{"formula": "bare Pt(111)", "case": "one impact of a neutral 14.3 eV Xe atom, incident at 45° from the normal, on a line that passes 0.94 Å from Pt at the top and 1.90 Å from Pt at the top, slab at 0 K, depths below the host's highest atom, negative above it", "xc": "r2SCAN molecular dynamics", "remark": "one trajectory, not a mean", "distance between the projectile and the closest atom at time 90.4 fs [Å]": 2.17, "distance between the projectile and the closest atom at time 101.5 fs [Å]": 2.06, "distance between the projectile and the closest atom at time 130.6 fs [Å]": 2.68, "distance between the projectile and the closest atom at time 170.1 fs [Å]": 2.88, "distance between the projectile and the closest atom at time 228.3 fs [Å]": 3.89, "distance between the projectile and the closest atom at time 267.2 fs [Å]": 4.64}